PBEsol run on CaAgZn2 (R3m) finished: N(E) within ~0.2 eV of E_F = 0.463 states/eV per atom, mean magnitude of the group velocity on the Fermi surface = 7.455 10⁵ m/s, Hill shear modulus = 23.01 GPa, Hill-averaged Young's modulus = 59.05 GPa, C11 = 112.2 GPa, C12 = 41.11 GPa
sX-LDA run on Sr2Zn2OSe2F2 (I4/mmm) finished: calculated minimum direct band gap = 3.268 eV
r2SCAN run on MgNi5 (Cmmm) finished: net spin moment = 0.45 Bohr magnetons per atom
GW (G0W0@HSE06) run on K4Pb2S2TeSe (Pm) finished: calculated electronic band gap = 2.34 eV
MS1 run on WMoC (P-3m1) finished: enthalpy of formation = 0.08 eV per atom
SCAN+rVV10 run on ZnLaAg2 (R-3m) finished: enthalpy of formation = -0.25 eV per atom
r2SCAN run on HfVTi2N4 (I4/mmm) (remark: not the ground state; doubtful) finished: calculated electronic band gap = 0.00 eV
HSE06+D3 run on B2BrI5 (Pm), at p = 6 GPa finished: cell volume per atom = 27.7 Å³/atom
PBEsol run on W2SiP (P4mm) (remark: without LO-TO splitting) finished: highest Γ-point phonon frequency = 380 cm-1
WC run on ZrTa3Al2 (Fmm2) (remark: doubtful: it includes the strain energy of another functional's geometry) finished: enthalpy of formation = -0.17 eV per atom
r2SCAN run on ThTeF2 (Pmmn), -1.6% strain applied along the [001] axis (remark: without LO-TO splitting) finished: highest Γ-point phonon frequency = 386 cm-1
MS0 run on Mg6Bi2N (Fm-3m) finished: cell volume per atom = 20.4 Å³/atom
PBEsol run on ScSbTe (P4/nmm) finished: enthalpy of formation = -0.83 eV per atom
r2SCAN run on ZrAl2Si (I4/mmm) (remark: without LO-TO splitting) finished: highest Γ-point phonon frequency = 339 cm-1
r2SCAN run on Sn2Ge2SSe3 (R3m), -1.5% strain applied along the [11-20] axis finished: strain energy per atom = 0.813 meV per atom, uniaxial stress (+ tensile, − compressive) = -0.652 GPa
HISS run on FeCo2InGa3 (C2/m) finished: net spin moment = 0.83 Bohr magnetons per atom
MS-B86bl run on K6OPo2 (P-3m1) finished: enthalpy of formation = -0.90 eV per atom
rev-vdW-DF2 run on boron nitride (Fmm2), at p = 1 GPa finished: min. optical phonon freq. at Γ (imag. as negative) = 739.1 cm-1
PBEsol run on Ga4Al2P3As3 (P-4m2) finished: C13 = 56.37 GPa, C33 = 119.8 GPa, C44 = 58.14 GPa, polycrystalline Poisson's ratio ν (Hill average) = 0.253, empirical-model Hv = 6.934 GPa, polycrystalline P-wave velocity = 5.753 km/s
r2SCAN run on Li2BaTiO4 (I-42m), +1.5% strain applied along the [001] axis finished: ε_s = 11.2
HSE12s run on 1T-titanium disulphide (P-3m1), +2% strain applied along the [11-20] axis finished: calculated minimum direct band gap = 1.200 eV
r2SCAN run on Cu2CdSiSSe3 (Cm), +1.6% uniaxial strain along [100], other dimensions held (remark: without LO-TO splitting) finished: highest Γ-point phonon frequency = 450 cm-1
PBEsol run on InGa5Bi6 (P3m1), at p = 4 GPa finished: min. optical phonon freq. at Γ (imag. as negative) = 12.63 cm-1
HSE12s run on NbTiGe (I4/mmm) finished: cell volume per atom = 16.2 Å³/atom
r2SCAN+D3(BJ) run on CaMo2O4 (Cmcm) finished: cell volume per atom = 11.2 Å³/atom
r2SCAN run on SrLuPt2Ga2 (P-3m1) finished: e-ph resistivity at room temperature (I ∥ ab) = 17.33 μΩ-cm, c-axis electron-phonon resistivity at room temperature = 71.06 μΩ-cm, electron-phonon mass enhancement parameter λ = 0.507, mean free path of electrons at room temperature = 5.775 nm
MACE-MPA-0 (machine-learned potential) run on Ti4Mo4C3N (I4mm) finished: cell volume per atom = 12.2 Å³/atom
PET-OMAD-S (machine-learned potential) run on Ca4SiGe (R-3m) finished: enthalpy of formation = -0.54 eV per atom
SevenNet-l3i5 (machine-learned potential) run on CrRu3 (Pm-3m) finished: min. optical phonon freq. at Γ (imag. as negative) = 71.43 cm-1
PET-OMAD-S (machine-learned potential) run on RbLuSe2 (R-3m) finished: C44 = 29.39 GPa, polycrystalline Poisson's ratio ν (Hill average) = 0.226, polycrystalline P-wave velocity = 3.420 km/s, transverse elastic wave velocity in the polycrystal = 2.034 km/s, Debye temperature Θ_D from the average sound velocity = 219.0 K
PBEsol run on Sr2AuAs (Fm-3m) finished: enthalpy of formation = -0.95 eV per atom
r2SCAN run on Y4FeRuNi2 (I4/mmm), -2.25% biaxial strain in the (110) plane, other dimensions held finished: min. optical phonon freq. at Γ (imag. as negative) = 90.35 cm-1